At the PBEsol on HSE06 geometries level, a complex of N at an interstitial site and O at an interstitial site in 4H-carborundum in P6₃mc, #186 (4H polytype, charge +2, spin 1/2, about Cs symmetry, nucleus: C with 1 N at 1.43 Å, 1 O at 1.43 Å and 2 Si at 1.90 Å, 1.43 Å from the atom with the most spin) shows an isotropic ¹³C hyperfine coupling constant of -6.43 MHz, a dipolar ¹³C hyperfine coupling constant T (A∥ = a_iso + 2T) of 11.6 MHz and a Voronoi spin population of the atom of 0.097 electrons.
At the PBEsol on HSE06 geometries level, a complex of an As substitutional and a monovacancy in cubic diamond (carbon) (charge 0, spin 1/2, about C2h symmetry, nucleus: C with 3 C at 1.51 to 1.54 Å and 1 As at 2.01 Å, with the most spin, mean of 4 alike) shows an isotropic ¹³C hyperfine coupling constant of 40.4 MHz, a dipolar ¹³C hyperfine coupling constant T (A∥ = a_iso + 2T) of 15.4 MHz and a Voronoi spin population of the atom of 0.132 electrons.